a 2-atom Re cluster on a free monolayer of MoS2, with one top S in 16 missing, lowest form found, unreacted with the surface; DFT (PBEsol) (remark: the same calculation in r2SCAN+rVV10 missed its lab check; rests on an intact structure that is metastable against reacting with the surface; the flat form isn't level); formation energy per atom with respect to bulk metal: 3.32 eV; average energy per atom needed to remove all atoms of the cluster from the surface to vacuum as free atoms: 5.46 eV
a 5-atom Au cluster on TiN(111), with a full layer of F in the places of the next N, lowest form found, unreacted with the surface; DFT (PBEsol) (remark: the same calculation in r2SCAN+rVV10 missed its lab check; a larger cell may hold a lower, longer shape; an idealized termination); formation energy per atom with respect to bulk metal: 1.73 eV; average energy per atom needed to remove all atoms of the cluster from the surface to vacuum as free atoms: 2.00 eV
a 2-atom Co cluster on α-cristobalite SiO2(101) with 4.9 single silanols per nm², lowest form found, unreacted with the surface; r²SCAN+rVV10 (remark: this method missed its lab check; the reference is hcp Co, though this method puts fcc lower); formation energy per atom with respect to bulk metal: 3.18 eV
Mg_3 on Si(100)-(2×1) fully terminated by H at one H per dimer atom, lowest-energy geometry found, no chemical reaction with the support; rev-vdW-DF2 (remark: the same calculation in r2SCAN+rVV10 missed its lab check); formation energy per atom with respect to bulk metal: 0.97 eV; average energy per atom needed to remove all atoms of the cluster from the surface to vacuum as free atoms: 0.40 eV